First-principles data

- RhGeTe(100) surface [Pbca], 9.5 Å film: DFT (PBEsol) conduction band minimum below the vacuum level 4.74 eV
- TlNO₂(10-10) surface [P3₁21], 6.4 Å film: DFT (LDA) conduction band minimum below the vacuum level 3.58 eV